Simulation summary

Crystal	Space group	Functional	Imaginary part of the interband dielectric function at 0.5 eV	Imaginary part of the interband dielectric function at 0.75 eV	Imaginary part of the interband dielectric function at 1 eV	Imaginary part of the interband dielectric function at 1.25 eV	Imaginary part of the interband dielectric function at 1.5 eV	Imaginary part of the interband dielectric function at 2 eV
Zr6Bi2Sb	P-62m	r2SCAN meta-GGA	41	38	33	36	31	20